(114)[1-10] symmetric tilt GB of C11b MoSi2 with an interstitial O solute, 1 solute atom per 0.81 nm²; PBEsol (remark: not checked against measurements; the fracture surfaces are metastable); Rice-Wang change in the work of separation per solute atom (negative if embrittling) (solute at its most stable site on either fracture surface): -1.68 eV